Calculated properties

Q: What does DFT (LDA) give for MgAgNaSiTe4 (No. 82)?
A: The conduction-band effective mass is 0.15 m_0.

Q: What does DFT (r2SCAN) give for Ag4C2S3O3 (No. 6)?
A: The conduction-band effective mass is 0.80 m_0.

Task: estimate the DFT (LDA) result for NaGeP (P3m1).
Answer: conduction-band effective mass 0.24 m_0

Task: estimate the WC result for SrMg2S3 (No. 164).
Answer: conduction-band effective mass 0.43 m_0